Simulation summary

BiSbIn2O6 [R3]; HSE; formation energy -1.39 eV/atom
Fr2I6KLu [Fm-3m]; LDA; formation energy -1.73 eV/atom
HfHgS2 [P3m1]; RPA@r²SCAN; formation energy -1.33 eV/atom
Br4I2K2Te [I4/m]; SOGGA11; formation energy -0.86 eV/atom
MgRhZr2 [P4mm]; rSCAN (remark: doubtful: it includes the strain energy of another functional's geometry); formation energy -0.44 eV/atom
Ir2Mo5Ti [P-4m2]; r²SCAN; formation energy -0.25 eV/atom
BeCdTe4Zn2 [Cm]; PET-OMat-S (machine-learned potential); formation energy -0.42 eV/atom
RbAgSe [P4/nmm]; HSE; formation energy -0.75 eV/atom